Calculated properties

formula & space group & case & theory & remark & result \\
\hline
F6 Si1 Tl2 & Fm-3m, #225 & - & rev-vdW-DF2 & - & conduction-band effective mass 0.54 m0 \\
tantalum platinum sulfide TaPt4S10 & C2/m, #12 & - & PBE+D3(BJ) & - & ΔE_f -0.54 eV/atom \\
CdZn3Te4 & P3m1 & +2.4% biaxial strain in the (0001) plane & PBEsol & - & conduction-band effective mass 0.08 m0 \\
Si1 Te2 & - & two-dimensional (2D) nanosheet & WC & doubtful & work function Φ 4.76 eV \\